Calculated properties

Ge1 S8 Si3 in I-42m; r2SCAN+D3(BJ); a-axis lattice constant: 4.784 Å; unit-cell edge length c: 22.09 Å; crystallographic density Dx: 2.715 g/cc; nearest-neighbor distance averaged over all atoms: 2.150 Å
TiTaCu5Pt in Pmm2, -3.6% biaxial strain in the (001) plane, other dimensions held; PBEsol; average DOS within approximately ±0.2 eV of the Fermi level: 0.628 states/eV per atom; total energy per atom referenced to zero strain: 46.88 meV/atom; half-trace of the in-plane stress tensor (compression negative): -17.22 GPa